Simulation summary

With r2SCAN, we obtain for orthorhombic CO2Sc3 in No. 71 an average net Bader charge per Sc atom of 1.76 e, an average net Bader charge per C atom of -2.23 e and an average net Bader charge per O atom of -1.52 e.
With HSE06, we obtain for triclinic B2F8H6N2 in No. 2 a calculated bandgap of 10.43 eV.